| Formula | Symmetry | System | Functional | V/N [Å³/atom] |
|---|---|---|---|---|
| Ga6AlPSb6 | Imm2 | biaxially strained by -2% in the (001) plane | PBEsol | 26.6 |
| TaRhCo2 | P4/mmm | -2% biaxial strain in the (100) plane | PET-OMat-S (machine-learned potential) | 12.7 |
| CdZn2O3 | P3m1 | +2.25% biaxial strain in the (10-10) plane | PBEsol | 13.3 |
| AlB4P4Sb | Imm2 | - | r2SCAN | 14.5 |